Computed values

According to rev-vdW-DF2, outward diffusion of B at the Ni/Si-terminated NiSi(010) surface (axes b < a < c, 1.7 B atoms/nm², from its most stable site up to 2.15 Å deep to that on the surface) (remark: not checked against measurements; a host atom moved far off its site; metastable, as a structure with a displaced host atom lies over 1 eV lower) has an overall activation barrier Ea (not ZPE-corrected) of 0.42 eV, a ZPE(TS) − ZPE(IS) of -0.04 eV and a frequency factor at 300 °C of 1.1e+13 s⁻¹.
According to HSE06-D3(BJ)//r²SCAN+rVV10, the etch step *OH + *OH → *O + H2O(g) (H2O forming from OH and a neighbouring OH; once the site has reacted with 2 HBr) on bare hexagonal La₂O₃(0001) (computational cell spanning 1.20 nm² in the surface plane) (remark: not checked against measurements; a higher saddle may lie on the way; includes a rearrangement after desorption; the initial surface may have a lower form) has a maximum energy increase from any state to any later state along the reaction path, counting desorption of 1.58 eV.
According to RPBE//r²SCAN+rVV10, the reaction F* + BF2* → BF3 (ligand's removal by a reducing agent's fragment; following BF3 → BF2* + F*; the grafted B is bonded to three Ta of the surface) on adsorbate-free Ta(110) (cell cross-section 1.23 nm² parallel to the surface) (remark: not checked against measurements; a higher saddle may lie on the way) has an energetic span δE, max(Ej − Ei) with state j after state i, desorption included of 0.63 eV.
At the ωB97M-V//r²SCAN+rVV10 level, the ligand transfer F* + AlCl(CH3)2 → CH3* + AlFCl(CH3), which hands CH3 to a top Hf atom (originally bonded to 5 F and 1 O) on am-HfO₂ with 6.7 F per nm² of surface (simulation cell with a 1.19 nm² cross-section parallel to the surface) (remark: r2SCAN+rVV10 missed its lab check on barriers; a more strongly bound state lies off this path; one patch of a glass that a learned potential made; the barrier may be largely the molecule's release from another site; the surface is metastable, as it has a lower form) shows a highest overall barrier between any state and a later state, with the desorption step counted of 2.23 eV.
According to RPBE on rescaled rev-vdW-DF2 geometries, F diffusion toward the bulk at the Si-terminated ZrSi₂(021) surface (axes c < a < b, 1.6 F atoms/nm², from its most stable site up to 2.58 Å deep to that 2.58 to 5.16 Å deep) (remark: not checked against measurements; the saddle leads to a state with a displaced host atom) has an overall activation barrier Ea (not ZPE-corrected) of 0.74 eV.
At the RPBE on rescaled rev-vdW-DF2 geometries level, outward diffusion of N at the Al-terminated γ-TiAl(110) surface (indices of the four-atom cell, the most weakly bound atom of an adsorbed layer of 4.4 N atoms/nm² (3 per cell), with the others left on the surface, from its most stable site 2.15 to 5 Å deep to that up to 2.15 Å deep) (remark: not checked against measurements; the shallow and deep sites lie at nearly one depth) shows an overall activation barrier Ea (not ZPE-corrected) of 2.04 eV.
At the rev-vdW-DF2//r²SCAN+rVV10 level, the reaction H(g) + SiH3* → SiH2* + H2(g) (abstraction by a radical) at a surface Si atom on 4H-SiC (0001) surface with the remaining sites H-covered (H on an adjacent Si, 0.98 nm² surface cell) (remark: r2SCAN+rVV10 missed its lab check on barriers; no saddle was found) shows an energetic span δE, max(Ej − Ei) with state j after state i, desorption included of 0.05 eV.
According to r²SCAN+rVV10, the ligand transfer F* + HCl → Cl* + HF, which hands Cl to a top Al atom (originally bonded to 2 O and 2 F) on fluorinated α-Al2O3(0001), with 10.2 F per nm² (1.37 nm² cell) (remark: this method missed its lab check on barriers; a more strongly bound state lies off this path; no saddle was found; the starting site has a lower form) has a highest overall barrier between any state and a later state, with the desorption step counted of 0.65 eV.
According to r²SCAN+rVV10, the reaction Si-H* + Zr(NEtMe)4 → Si-Zr(NEtMe)3* + HNEtMe (ligand exchange on a hydrogen-ended surface) on Si(100)-(2×1), with one H on each dimer atom (1.18 nm² cell) (remark: not checked against measurements; the saddle covers only part of the step) has an overall barrier height including desorption, max(Ej − Ei) over all states i and later states j of 0.56 eV.
At the HSE06-D3(BJ)//r²SCAN+rVV10 level, the reaction O-H* + Ga(NMe2)3 → O-Ga(NMe2)2* + HNMe2 (first ligand exchange) on hydroxylated rutile SnO2(110), with 4.7 terminal OH and 4.7 bridging OH per nm² (1.29 nm² cell) (remark: r2SCAN+rVV10 missed its lab check on barriers; no saddle was found; sensitive to the slab's thickness; the barrier from the intact adsorbed state is unknown; the path ends above the lowest product, and the step's own rise may be far lower) shows an energetic span δE, max(Ej − Ei) with state j after state i, desorption included of 1.73 eV.
At the BEEF-vdW on rescaled rev-vdW-DF2 geometries level, outward diffusion of O at the stepped Rh(211) surface (the most weakly bound atom of an adsorbed layer of 5.6 O atoms/nm² (4 per cell), with the others left on the surface, from its most stable site up to 2.15 Å deep to that on the surface) (remark: not checked against measurements) shows an overall activation barrier Ea (not ZPE-corrected) of 0.38 eV.
At the rev-vdW-DF2//r²SCAN+rVV10 level, the ligand transfer Cl* + Htfac → tfac* + HCl (tfac = trifluoroacetylacetonate), which hands tfac to a top Cu atom (originally bonded to 3 Cl) on CuCl(110) (simulation cell with a 1.60 nm² cross-section parallel to the surface) (remark: r2SCAN+rVV10 missed its lab check on barriers; includes a rearrangement after desorption; no saddle was found; the whole slab distorted, so it may not be the real surface) shows a highest overall barrier between any state and a later state, with the desorption step counted of 1.89 eV.
At the HSE06-D3(BJ)//r²SCAN+rVV10 with a ωB97M-V cluster correction level, the etch step (*Ge)3GeH + Br(g) → (*Ge)3Ge• + HBr(g) (Br• taking H) on H-covered Ge(111) with one adatom bound to each topmost Ge (computational cell spanning 1.25 nm² in the surface plane) (remark: r2SCAN+rVV10 missed its lab check on barriers; no saddle was found; semilocal DFT tends to lower or remove radicals' barriers) shows a maximum energy increase from any state to any later state along the reaction path, counting desorption of 0.15 eV.
At the rev-vdW-DF2//r²SCAN+rVV10 level, the reaction O-Ti(OiPr)3* + H2O → O-Ti(OH)(OiPr)2* + iPrOH (co-reactant's ligand exchange; following O-H* + Ti(OiPr)4 → O-Ti(OiPr)3* + iPrOH; the grafted Ti is bonded to two O and one OH of the surface) on amorphous Ta2O5 with 4.7 OH per nm² (1.27 nm² cell) (remark: r2SCAN+rVV10 missed its lab check on barriers; one patch of a glass that a learned potential made; the barrier may be largely the molecule's release from another site; the path ends above the lowest product, and the step's own rise may be far lower) shows an energetic span δE, max(Ej − Ei) with state j after state i, desorption included of 1.57 eV.
According to r²SCAN+rVV10 on rescaled rev-vdW-DF2 geometries, outward diffusion of hydrogen at the Ni-terminated δ-Ni₂Si(100) surface (with b < a < c, 9.6 H/nm² adsorbed layer (5 per cell), its most weakly bound atom going from the lowest-energy site at depths up to 2.15 Å to the lowest-energy site on the surface, the rest of the layer staying on the surface) (remark: not checked against measurements) has an overall activation barrier Ea (not ZPE-corrected) of 0.42 eV.
According to rev-vdW-DF2, outward diffusion of N at the Cu(110) surface (1.8 N atoms/nm², from its most stable site up to 2.15 Å deep to that on the surface) (remark: this method missed its lab check; a host atom moved far off its site) has an overall activation barrier Ea (not ZPE-corrected) of 0.04 eV, a ZPE(TS) − ZPE(IS) of -0.02 eV and a frequency factor at 300 °C of 6.2e+12 s⁻¹.